DFT results

1. gallium aluminum nitride GaAlN2 (P3m1), (0001) in-plane biaxial strain of +0.8%: HSE06@PBE calculated bandgap 4.05 eV